Computed values

Ti$_2$VC$_2$N (C2/m, monoclinic) by HSE03 (remark: doubtful: the cell and its end members may not have kept one structure) -> ΔH$_{mix}$ relative to Ti$_3$C$_2$N (Immm) and V$_3$C$_2$N (Immm) 16.96 meV per atom